{"compound": "Zn₂SiS₄", "space_group": "No. 31", "method": "GGA-PBE", "volume [Å³ per atom]": 21}
{"compound": "NiLi₃F₅", "space_group": "No. 1", "method": "r2SCAN+U", "volume [Å³ per atom]": 9}